Calculated properties

When NbMo2Se4Te2 [P-6m2] (+1.6% uniaxial strain along [11-20]) is calculated with PBEsol+DMFT, the largest lasting moment of a d shell in the paramagnet is 0.266 μB, the largest instantaneous moment of a d shell is 1.768 μB and the mass enhancement of the quasiparticles is 1.125.